According to r2SCAN, a (101)-oriented tetragonal ordered Ba0.5Sr0.5Zr0.5Ti0.5N2 surface (#99) has a surface energy of 1.24 J/m2. At the r2SCAN+rVV10 level, a (001)-oriented tetragonal Pd2CuAg surface (#123) shows a surface energy of 1.71 J/m2. According to r2SCAN+rVV10, the (211) surface of BaLaSbO (P4/nmm) has a surface energy of 0.75 J/m2. At the r2SCAN level, orthorhombic SmNiGa (#62) shows a volume of 18.5 Å³/atom. According to r2SCAN+rVV10, Mg3ZnO4 (Pm-3m) has a density of 4.49 g/cm³, an energy above competing phases of 17 meV/atom and a cohesive energy of 4.98 eV/atom. At the r2SCAN+rVV10 level, trigonal ScHfBi2 (#164) shows a bulk modulus of 77 GPa. At the r2SCAN+rVV10 level, cubic AlTi2Se4 (#227) shows a density of 4.78 g/cm³, an energy above competing phases of 37 meV/atom, a cohesive energy of 4.68 eV/atom and a states at Fermi level of 0.05 per eV per atom. At the r2SCAN level, Ba12Ru3O17 (Immm) shows a shear modulus of 45 GPa and a Young's modulus of 116 GPa. At the r2SCAN+rVV10 level, GeNb2Te4 (P2/m) shows a formation energy of -0.49 eV/atom. According to r2SCAN+rVV10, cubic Sn2Nb2O7 (#227) has a formation energy of -2.28 eV/atom. At the r2SCAN level, triclinic BiSb2AsO6 (#2) shows a bulk modulus of 26 GPa. According to RPBE, a (001)-oriented orthorhombic ordered YGe0.75Si0.25 surface (#25) has an adsorption energy of N by RPBE of -0.27 eV. According to DD-r2SCANH with spin-orbit coupling, CaInP12ON21 (P21/m) has a theoretical band gap of 4.28 eV. According to G0W0 with the Wannier-Mott model (from r2SCAN), orthorhombic Ba2Sr4Hf3O10S2 (#64) (remark: with the binding by the Wannier-Mott model) has a theoretical optical gap by G0W0 and the Bethe-Salpeter equation of 4.70 eV and an energy of the lowest direct exciton by G0W0 and the Bethe-Salpeter equation of 4.70 eV. At the a learned potential, on slabs that it relaxed and DFT didn't level, tetragonal Fe4AlSb2 (#140) shows a mean surface energy of the equilibrium shape, from slabs that a learned potential relaxed and DFT didn't of 1.14 J/m², a share of the equilibrium shape on its main form of face, from slabs that a learned potential relaxed and DFT didn't of 32 %, a flatness of the equilibrium shape, from slabs that a learned potential relaxed and DFT didn't of 1, an elongation of the equilibrium shape, from slabs that a learned potential relaxed and DFT didn't of 1 and a sphericity of the equilibrium shape, from slabs that a learned potential relaxed and DFT didn't of 0.96. At the r2SCAN+rVV10 level, Ba16Hf8S35 (P1) shows a density of 4.95 g/cm³, an energy above competing phases of 24 meV/atom and a cohesive energy of 5.46 eV/atom. According to r2SCAN, cubic Pb2Pa2O7 (#227) has a magnetic moment of 0.00 μB/atom. According to r2SCAN+rVV10, MgSn5Si4Te12 (P312) has a formation energy of -0.22 eV/atom. At the r2SCAN level, a (100)-oriented orthorhombic HfTi2N3 surface (#63) shows a work function of 2.51 eV. According to r2SCAN, the (11-20) surface of BeHfN2 (P3m1) has a surface energy of 1.57 J/m2. At the r2SCAN+rVV10 level, LiGaTe2 (Pna21) shows a bulk modulus of 31 GPa. According to derived from HSE06, and from the study of doping limits (r2SCAN+rVV10, against HSE06's band edges), rhombohedral TiS2 (#166) has a span between the two doping limits of 0.78 eV. According to RPBE, the (10-10) surface of Rh6RuTe8 (P-3m1) has an adsorption energy of H by RPBE of -0.12 eV. According to r2SCAN, the (001) surface of Ti5Al7 (C2/m) has a work function of 4.51 eV.